Simulation summary

formula	case	functional	remark	result
amorphous HfO2 with 6.7 OH/nm²	reaction C5H9O2* + H* → tBuCOOH at a full inhibitor layer of pivalic acid (bound by tBuCOOH + OH* → C5H9O2* + H2O; 3.3 per nm²), lateral cell area: 1.19 nm²	transition-state theory on ωB97M-V//r2SCAN+rVV10	r2SCAN+rVV10 missed its lab check on layers' densities and losses; from a constrained structure, not a true saddle; one patch of a glass that a learned potential made; with estimated vibrations	log10 of net reaction events per site per second at 150 °C, disregarding competing reactions -12.2; log10 of net reaction events per site per second at 250 °C, disregarding competing reactions -6.3; log10 of net reaction events per site per second at 350 °C, disregarding competing reactions -2.3; log10 of net reaction events per site per second at 450 °C, disregarding competing reactions 0.5
amorphous SiO2 with 4.1 OH/nm²	reaction O-H* + HfCp2Me2 → O-Hf(C5H5)2Me* + CH4 (HfCp2Me2 = bis(cyclopentadienyl)dimethylhafnium) at a full inhibitor layer of acetic acid (bound by AcOH + OH* → C2H3O2* + H2O; 3.4 per nm²), 1.45 nm² surface unit cell, gas-phase pressure of 10 Pa	transition-state theory on HSE06-D3(BJ)//r2SCAN+rVV10	not checked against measurements; a spectator ligand has slipped on or left its metal; one patch of a glass that a learned potential made; the slab has a lower form; with estimated vibrations	log10 of net reaction events per site per second at 150 °C, disregarding competing reactions -13.4; log10 of net reaction events per site per second at 250 °C, disregarding competing reactions -11.2; log10 of net reaction events per site per second at 350 °C, disregarding competing reactions -9.7
bare TiN(100) surface	reaction [C6H6N]* + Mo(C6H6)2 → [C6H6N]Mo(C6H6)* + C6H6 at a full inhibitor layer of aniline (bound by aniline → C6H6N* + ½ H2; 4.5 per nm²), 1.78 nm² surface unit cell, gas-phase pressure of 10 Pa	transition-state theory on r2SCAN+rVV10	not checked against measurements; a structure isn't fully relaxed; from a constrained structure, not a true saddle; the final products' energy is unknown; with estimated vibrations	log10 of net reaction events per site per second at 150 °C, disregarding competing reactions -61.3; log10 of net reaction events per site per second at 250 °C, disregarding competing reactions -49.6; log10 of net reaction events per site per second at 350 °C, disregarding competing reactions -41.5
clean Ru(0001)	reaction [C6H15O3Si]* + HfI4 → I* + [C6H15O3Si]HfI3* at a full inhibitor layer of trimethoxy(propyl)silane (bound by Si(nPr)(OMe)3 → SiC6H15O3* + ½ H2; 1.9 per nm²), 1.57 nm² surface unit cell, gas-phase pressure of 10 Pa	transition-state theory on rev-vdW-DF2//r2SCAN+rVV10	not checked against measurements; from a constrained structure, not a true saddle; other bonds change too; the top may be a constrained point on the way into the layer; with estimated vibrations	log10 of net reaction events per site per second at 150 °C, disregarding competing reactions 2.5; log10 of net reaction events per site per second at 250 °C, disregarding competing reactions 1.8; log10 of net reaction events per site per second at 350 °C, disregarding competing reactions 1.3
amorphous MoO3 with 4.1 OH per nm² (a model of molybdenum's native oxide)	reaction O-H* + MoO2(acac)2 → O-MoO2(acac)* + Hacac (MoO2(acac)2 = bis(acetylacetonato)dioxomolybdenum), 1.46 nm² cell, gas at 10 Pa	transition-state theory on optB88-vdW//r2SCAN+rVV10	r2SCAN+rVV10 missed its lab check on sticking probabilities; a structure isn't fully relaxed; from a constrained structure, not a true saddle; one patch of a glass that a learned potential made; with estimated vibrations	log10 of net reaction events per site per second at 150 °C, disregarding competing reactions -10.6; log10 of net reaction events per site per second at 250 °C, disregarding competing reactions -6.5; log10 of net reaction events per site per second at 350 °C, disregarding competing reactions -4.0; log10 of net reaction events per site per second at 450 °C, disregarding competing reactions -3.8
clean Mo(110)	reaction MoO2Cl2 → MoOCl2* + O* at a full inhibitor layer of phenol (bound by phenol → C6H5O* + ½ H2; 2.6 per nm²), 1.54 nm² surface unit cell, gas-phase pressure of 10 Pa	transition-state theory on r2SCAN+rVV10	not checked against measurements; from a constrained structure, not a true saddle; the product can fall back, so it assumes a further step that takes 1 s; with estimated vibrations	log10 of net reaction events per site per second at 250 °C, disregarding competing reactions 0.1; log10 of net reaction events per site per second at 400 °C, disregarding competing reactions -3.1; log10 of net reaction events per site per second at 550 °C, disregarding competing reactions -5.1
amorphous Si3N4 with 4.3×10¹⁴ cm⁻² NH2 and 4.3×10¹⁴ cm⁻² NH	reaction [C5H7O2]* + HfCp2Me2 → Me* + [C5H7O2]Hf(C5H5)2Me (HfCp2Me2 = bis(cyclopentadienyl)dimethylhafnium) at a full inhibitor layer of acetylacetone (enol) (bound by Hacac + NH2* → C5H7O2* + NH3; 3.4 per nm²), less one molecule per cell,, 1.16 nm² surface unit cell, gas-phase pressure of 10 Pa	transition-state theory on ωB97M-V//r2SCAN+rVV10	not checked against measurements; from a constrained structure, not a true saddle; its edge-sharing tetrahedra may be unusually reactive; one patch of a glass that a learned potential made; the final products' energy is unknown; the slab has a lower form; with estimated vibrations	log10 of net reaction events per site per second at 150 °C, disregarding competing reactions -47.7; log10 of net reaction events per site per second at 250 °C, disregarding competing reactions -39.2; log10 of net reaction events per site per second at 350 °C, disregarding competing reactions -33.3
model native oxide of Cu: Cu2O(100), bridging OH coverage 5.6 per nm²	reaction O-H* + Ru(tmm)(CO)3 → O-Ru(CO)3(tmm·H)* (Ru(tmm)(CO)3 = tricarbonyl(trimethylenemethane)ruthenium) at a full inhibitor layer of 3-hexyne (bound by hexyne + H* → C6H11*; 2.8 per nm²), less one molecule per cell,, 1.43 nm² surface unit cell, gas-phase pressure of 10 Pa	transition-state theory on optB88-vdW//r2SCAN+rVV10	not checked against measurements; the product can fall back, so it assumes a further step that takes 1 s; with estimated vibrations	log10 of net reaction events per site per second at 150 °C, disregarding competing reactions -13.6; log10 of net reaction events per site per second at 250 °C, disregarding competing reactions -13.6; log10 of net reaction events per site per second at 350 °C, disregarding competing reactions -13.7
4H-SiC(0001), with one OH on each top Si atom	reaction O-H* + Ru(EtCp)2 → O-Ru(EtCp)* + EtCpH (Ru(EtCp)2 = bis(ethylcyclopentadienyl)ruthenium), 0.98 nm² cell, gas at 10 Pa	transition-state theory on ωB97M-V//r2SCAN+rVV10	r2SCAN+rVV10 missed its lab check on sticking probabilities; a higher saddle may lie on the way; crowded by its periodic images; on the hexagonally stacked one of this polytype's two terraces; the saddle covers only part of the step	log10 of net reaction events per site per second at 150 °C, disregarding competing reactions -28.1; log10 of net reaction events per site per second at 250 °C, disregarding competing reactions -23.2; log10 of net reaction events per site per second at 350 °C, disregarding competing reactions -19.8; log10 of net reaction events per site per second at 450 °C, disregarding competing reactions -17.3
hydroxylated m-ZrO2(-111), bridging OH coverage 4.5 nm⁻²	reaction O-H* + Ru(EtCp)2 → O-Ru(EtCp)* + EtCpH (Ru(EtCp)2 = bis(ethylcyclopentadienyl)ruthenium) at a full inhibitor layer of butylphosphonic acid (bound by BuPO3H2 + OH* → PC4H10O3* + H2O; 4.5 per nm²), 1.33 nm² surface unit cell, gas-phase pressure of 10 Pa	transition-state theory on rev-vdW-DF2//r2SCAN+rVV10	not checked against measurements; from a constrained structure, not a true saddle; the final products' energy is unknown; the reference layer relaxed to a lower form; with estimated vibrations	log10 of net reaction events per site per second at 150 °C, disregarding competing reactions -113.2; log10 of net reaction events per site per second at 250 °C, disregarding competing reactions -91.9; log10 of net reaction events per site per second at 350 °C, disregarding competing reactions -77.5
amorphous Al2O3 with 7.2 OH per nm²	reaction PH3 → PH2* + H* (with the H going to the surface's O), 1.11 nm² cell, gas at 10 Pa	transition-state theory on ωB97M-V//r2SCAN+rVV10	r2SCAN+rVV10 missed its lab check on sticking probabilities; includes a surface proton's move; one patch of a glass that a learned potential made; other bonds change too; the product can fall back, so it assumes a further step that takes 1 s; the slab has a lower form	log10 of net reaction events per site per second at 150 °C, disregarding competing reactions -13.7; log10 of net reaction events per site per second at 250 °C, disregarding competing reactions -13.1; log10 of net reaction events per site per second at 350 °C, disregarding competing reactions -12.7; log10 of net reaction events per site per second at 450 °C, disregarding competing reactions -12.4
clean W(110)	reaction Hf(NMe2)4 → C8H23HfN4* + H* (by C-H scission; Hf(NMe2)4 = tetrakis(dimethylamido)hafnium) at a full inhibitor layer of thiophene (bound by thiophene → C4H4S*; 2.7 per nm²), 1.48 nm² surface unit cell, gas-phase pressure of 10 Pa	transition-state theory on rev-vdW-DF2//r2SCAN+rVV10	not checked against measurements; assumes that the H is carried off; with estimated vibrations	log10 of net reaction events per site per second at 150 °C, disregarding competing reactions -7.8; log10 of net reaction events per site per second at 250 °C, disregarding competing reactions -7.6; log10 of net reaction events per site per second at 350 °C, disregarding competing reactions -7.4
amorphous TiO2 with 4.1 OH/nm²	reaction O-H* + MoO2Cl2 → O-MoO2Cl* + HCl at a full inhibitor layer of bis(dimethylamino)dimethylsilane (bound by SiMe2(NMe2)2 + H* → SiC4H12N* + C2H7N; 2.0 per nm²), 1.46 nm² surface unit cell, gas-phase pressure of 10 Pa	transition-state theory on HSE06-D3(BJ)//r2SCAN+rVV10	not checked against measurements; one patch of a glass that a learned potential made; with estimated vibrations	log10 of net reaction events per site per second at 250 °C, disregarding competing reactions 0.6; log10 of net reaction events per site per second at 400 °C, disregarding competing reactions 0.5; log10 of net reaction events per site per second at 550 °C, disregarding competing reactions 0.4
Si(110):H with one Si–H bond per top-layer atom	reaction Si-H* + PCl3 → Si-Cl* + PHCl2, 1.25 nm² surface unit cell, gas-phase pressure of 10 Pa	transition-state theory on HSE06-D3(BJ)//r2SCAN+rVV10	r2SCAN+rVV10 missed its lab check on sticking probabilities	log10 of net reaction events per site per second at 150 °C, disregarding competing reactions -17.8; log10 of net reaction events per site per second at 250 °C, disregarding competing reactions -14.4; log10 of net reaction events per site per second at 350 °C, disregarding competing reactions -12.0; log10 of net reaction events per site per second at 450 °C, disregarding competing reactions -10.2
amorphous WO3 with 4.1 OH per nm² (a model of tungsten's native oxide)	reaction O-H* + RuO4 → O* and (RuO4·H)*, 1.46 nm² cell, gas at 10 Pa	transition-state theory on HSE06-D3(BJ)//r2SCAN+rVV10	r2SCAN+rVV10 missed its lab check on sticking probabilities; one patch of a glass that a learned potential made; the product can fall back, so it assumes a further step that takes 1 s; with estimated vibrations	log10 of net reaction events per site per second at 150 °C, disregarding competing reactions -18.9; log10 of net reaction events per site per second at 250 °C, disregarding competing reactions -17.6; log10 of net reaction events per site per second at 350 °C, disregarding competing reactions -16.6; log10 of net reaction events per site per second at 450 °C, disregarding competing reactions -15.9